Computed values

Within HSE06 ΔSCF on r2SCAN+rVV10 geometries, a Hf atom (bonded to 3 N and H, and to 2 N of the surface) of adsorbed HfCp(NMe2)3 (with a ligand detached from its metal) on pristine AlN (10-10) facet (coverage 0.59 per nm²) (remark: not checked against measurements; partly dissociated, with a bond stretched by over 18%; at best metastable, as a reacted form is lower; less sure for a transition metal in a compound) is found to have a Hf 4f7/2 XPS chemical shift relative to hafnium bonded to 3 N and 5 C in gaseous cyclopentadienyl tris(dimethylamino)hafnium of 1.11 eV. A surface Hf atom (bonded to 7 O; 1.5 Å below the adsorbate-free surface's top heavy atom) beside reacted Ta(NtBu)(NEt2)3 (turned into C16H40N4Ta (with H from the slab, on O)) on hydroxyl-covered monoclinic HfO2(-111) with OH densities of 2.3 nm⁻² (terminal) and 2.3 nm⁻² (bridging) (coverage 0.57 per nm²) was studied in PBEsol ΔSCF on r2SCAN+rVV10 geometries (remark: its lab check passed, but had no case like this; other products may be lower; less sure for a transition metal in a compound), where its XPS chemical shift of Hf 4f7/2 from the substrate component equals -0.21 eV. Within HSE06 ΔSCF on r2SCAN+rVV10 geometries, a Hf atom (bonded to O and 11 C, and to O of the surface) of intact adsorbed Hf(MeCp)2Me(OMe) on amorphous Al2O3 with 7.2 OH per nm² (coverage 0.45 per nm²) (remark: not checked against measurements; one small patch, and a learned potential made the glass; the surface is metastable, as it has a lower form; a bond of the surface opens; less sure for a transition metal in a compound) is found to have a core-level Hf 4f7/2 binding-energy shift (relative to Hf bonded to O and 11 C in gaseous Hf(MeCp)2Me(OMe)) of -0.05 eV. Within PBEsol ΔSCF on r2SCAN+rVV10 geometries, a Hf atom (in a molecule with no bond to the surface; bonded to 4 O) of intact adsorbed Hf(OMe)4 on Ru(0001) with one fcc-bound H atom per top-layer Ru atom (coverage 0.99 per nm²) (remark: not checked against measurements; the hole is probably overscreened in this small cell; less sure for a transition metal in a compound) is found to have a core-level Hf 4f7/2 binding-energy shift (relative to Hf bonded to 4 O in gaseous Hf(OMe)4, after adding the adsorbate-free surface's work function) of -0.39 eV. Within PBEsol ΔSCF on r2SCAN+rVV10 geometries, a Hf atom (bonded to 4 N) of intact adsorbed Hf(NEtMe)4 on clean W(110) (coverage 0.67 per nm²) (remark: not checked against measurements; less sure for a transition metal in a compound) is found to have a core-level Hf 4f7/2 binding-energy shift (relative to Hf bonded to 4 N in gaseous Hf(NEtMe)4, after adding the adsorbate-free surface's work function) of 0.02 eV. Within RPBE ΔSCF on r2SCAN+rVV10 geometries, a Hf atom (bonded to 4 N, and to 2 Pt of the surface) of intact adsorbed Hf(NMe2)4 on clean Pt(111) (coverage 0.94 per nm²) (remark: not checked against measurements; less sure for a transition metal in a compound) is found to have a ΔBE Hf 4f7/2 + φ (ref. Hf bonded to 4 N in gaseous Hf(NMe2)4, φ of the adsorbate-free surface) of 0.60 eV.